Computed values

Task: estimate the PBEsol+SOC + Landauer transport result for N at the Σ7(321)[-111] symmetric tilt GB in fcc Ir (interstitial solute, N/A = 1.21 nm⁻²) (remark: the same calculation in r2SCAN missed its lab check on pure metals' clean boundaries; may not be converged).
Answer: specific resistance added to the clean boundary's -0.020 fΩ m², specific resistance 0.723 fΩ m², mean electron reflection probability 58.0 % and Landauer conductance per area 0.8026 ×10¹⁵ S/m²